First-principles data

When WCl5 adsorbed on a full inhibitor layer of bis(dimethylamino)dimethylsilane (bound by SiMe2(NMe2)2 → SiC4H12N* + C2H6N*; 1.3 per nm²), less one molecule per cell, on W(110) (clean surface) (in-plane cell area 1.48 nm²) is calculated with transition-state theory on r2SCAN+rVV10 (remark: not checked against measurements; with estimated vibrations), the Arrhenius activation energy of molecular desorption at 400 °C is 6.23 eV, the log10(ν_des / s⁻¹) for desorption of the intact molecule at 400 °C is 17.6, the common logarithm of k_des in s⁻¹ for the molecularly adsorbed species leaving intact at 250 °C is -42.5, the common logarithm of k_des in s⁻¹ for the molecularly adsorbed species leaving intact at 400 °C is -29.1 and the common logarithm of k_des in s⁻¹ for the molecularly adsorbed species leaving intact at 550 °C is -20.6.
When H2S adsorbed on a clean amorphous Al2O3 surface (molecularly adsorbed at 0.90 per nm²) is calculated with ωB97M-V//r2SCAN+rVV10 (remark: not checked against measurements; one small patch, and a learned potential made the glass; at best metastable, as a reacted form is lower in r2SCAN+rVV10), the energy of adsorption, negative when adsorption is favorable is -0.80 eV.
We ran PBEsol on HSE06 geometries on a vacancy of Si in zinc-blende SiGe (space group F-43m) (an ordered alloy, charge -3, spin 1/2, about C2v symmetry, nucleus: Ge with 4 Si at 2.41 to 2.43 Å, 4.18 Å from the atom with the most spin, mean of 2 alike) (remark: rough, as it's sensitive to the k-mesh; the isotropic part lacks core polarization) and found that its ⁷³Ge isotropic HF parameter a is -4.22 MHz and its ⁷³Ge axial hyperfine parameter b (defined by A∥ = a + 2b) is -1.34 MHz.
When the polar Pca2₁ phase of ZrO2 with 3.12 cat.% Sr and compensating vacancies on 1.56% of O sites ((111) thin film, in-plane biaxial strain +2%, one Zr31SrO63 quasirandom supercell, homogeneous ferroelectric switching along the polar/spacer layer-exchange path) is calculated with PBEsol (remark: not checked against measurements), the energy barrier for polarization reversal is 29.6 meV per formula unit, the reaction energy of polarization switching, E_final − E_initial, without dopant rearrangement is 12.0 meV per formula unit and the half of the polarisation reversal 2P_s along the c-axis is 44.7 μC cm⁻².
When an H atom (of a hydroxyl; nearest O at 0.970 and 2.29 Å; its O has Zn at 2.09 Å (which has 4 O), In at 2.11 Å (5 O), In at 2.27 Å (5 O)) at an O vacancy holding two H (charge +2; as one H on metal and a hydroxyl; the missing O was bonded to 1 In, 1 Ga and 1 Zn; nearest metals Zn at 1.9 Å, In at 2.1 Å, Ga at 2.7 Å, Zn at 3.4 Å and Zn at 3.4 Å) in low-density amorphous structure of InGaZnO4 at 5.53 grams per cubic centimetre is calculated with r2SCAN (remark: such values missed their lab check, which had only other elements; a learned potential made the glass), the ²H quadrupole coupling C_Q (eQV_zz/h) is 0.286 MHz and the quadrupolar asymmetry is 0.04.
When Cu on Hf's site in amorphous Hf41Si11N48 (mean over sites) is calculated with PBEsol on r2SCAN geometries (remark: not checked against measurements; a learned potential made the glass), the substitutional energy with respect to bulk copper and bulk hafnium is 3.20 eV.
When the elementary step SiH2OC(CH3)(CHC(CH3)(O))* → SiHOC(CH3)(CHC(CH3)(O))* + H* over the Rh(211) slab is calculated with harmonic transition-state theory on r2SCAN+rVV10//rev-vdW-DF2 (remark: the same calculation in rev-vdW-DF2 missed its lab check on barriers; a bond is so stretched that an adsorbate may be little more than its pieces; the slab's lower magnetic state isn't used), the log10 of the reverse rate constant in s⁻¹ at 300 °C, per site at unit coverages is 5.7.
When an ordered monolayer of the thiol C2H6S (R-SH → RS* + ½ H2, R = ethyl) on bare Co(0001) is calculated with optB88-vdW on rev-vdW-DF2 geometries (remark: this kind of calculation missed its lab check), the coverage Γ of lowest E per molecule (tested at 3.81, 4.76 and 5.44) is 4.76 molecules/nm².
When an interstitial H atom in HfO2 (space group Pca21) (total magnetic moment 1 μB for q = 0 and 0 μB for q = -1, metastable configuration at q = 0) is calculated with HISS (remark: one charge is never the lowest (negative U); such barriers missed their lab check, and real ones can be far lower), the classical electron-capture energy barrier from the crossing of the configuration-coordinate curves, initial charge 0 is 0.15 eV, the activation barrier for capture of an electron at charge 0, Marcus model is 0.25 eV and the Marcus-theory energy barrier to hole capture, initial charge -1 is 0.08 eV.
We ran optB88-vdW//rev-vdW-DF2 on RuCl2(CO) adsorbed on Ru(0001) precovered with 4.9 I per nm² (1.02 nm² cell) (remark: the same calculation in rev-vdW-DF2 missed its lab check on clean surfaces; an adsorbed state may be short-lived) and found that its shift in adsorption energy vs. the clean surface (positive if weaker) is 0.59 eV.
We ran r2SCAN on HSE06 geometries on Al on Si's site next to interstitial O in beta-Si3N4 (space group P63/m) (charge +1, spin 1, about C1 symmetry, nucleus: Si with 4 N at 1.71 to 1.78 Å, 1.78 Å from the atom with the most spin) (remark: the isotropic part lacks core polarization) and found that its ²⁹Si isotropic hf coupling (Axx + Ayy + Azz)/3 is 10.8 MHz and its anisotropic ²⁹Si hyperfine constant b (A∥ = a + 2b) is -0.17 MHz.
When a short-circuited RuO2(100)/Hf0.5Zr0.5O2(001)/RuO2(100) capacitor with a polar Pca2_1 film and O-terminated electrodes (8 cation planes thick, ordered alloy, rutile RuO2 strained to fit the film, abrupt single-domain model, polarization counted from cubic fluorite, planes counted from the interface that the polarization points away from) is calculated with r2SCAN+rVV10 (remark: not checked against measurements; the film became distorted at an interface), the DOS(EF) of cation plane 7 is 0.0025 per eV per cation and the DOS(EF) of cation plane 8 is 0.050 per eV per cation.
When H2 adsorbed on a full inhibitor layer of trimethoxy(phenyl)silane (bound by SiPh(OMe)3 + H* → SiC8H11O2* + CH4O; 2.1 per nm²) on amorphous SiO2 with 4.1×10¹⁴ OH/cm² (A = 1.45 nm², P = 10 Pa) is calculated with transition-state theory on optB88-vdW//r2SCAN+rVV10 (remark: r2SCAN+rVV10 missed its lab check on layers' densities and losses; one patch of a glass that a learned potential made; the slab has a lower form), the log10 of the equilibrium site occupancy (fraction of sites) by the intact molecule at 250 °C, neglecting reactions is -7.0.
We ran PBEsol at r2SCAN's lattice on La on Zr's site next to interstitial H in monoclinic ZrO2 (space group P21/c) (charge 0, C1 symmetry, local vibrational mode: the 2nd highest of 2, a bend or wag of H across its bond to O) (remark: the structure may be metastable in r2SCAN) and found that its harmonic frequency ω is 1066 cm⁻¹.
When a vacancy of O next to a vacancy of O in MgO (space group Fm-3m) (in its lowest form at each charge) is calculated with DD-r2SCAN (remark: the pair may not be bound; a doubtful electronic state; not checked against measurements), the P_min (q = +2, EF at VBM), lowest principal value of the elastic dipole tensor Pij (P > 0 for expansion) is 6.7 eV, the intermediate principal component of the defect elastic dipole in charge state +2, Fermi energy at the valence-band maximum, positive for a defect that expands the host is 7.3 eV and the largest principal value of the elastic dipole tensor in charge state +2 with the Fermi level at the VBM (positive for lattice expansion) is 7.9 eV.
When an oxygen divacancy (V_O–V_O) in ordered Hf0.5Zr0.5O2 (space group Pc) (polar orthorhombic phase, Hf and Zr in alternate (001) planes, charge -1, spin 1/2, on the O site with 2 Hf and 2 Zr at a mean 2.19 Å and the O site with 2 Hf and 2 Zr at a mean 2.19 Å, about C1 symmetry, nucleus: O with 2 Hf at 2.04 to 2.13 Å and 1 Zr at 2.16 Å, 3.22 Å from the atom with the most spin) is calculated with HSE06 (remark: this charge is never the stable one), the a_iso(¹⁷O) is -8.02 MHz, the anisotropic ¹⁷O hyperfine coupling constant b (A∥ = a + 2b) is -1.85 MHz, the ¹⁷O CQ is 1.36 MHz, the η_EFG is 0.69, the integrated spin magnetization in the atom's Voronoi volume is 0.027 electrons and the s-orbital spin population in the atom's PAW sphere is 0.001 electrons.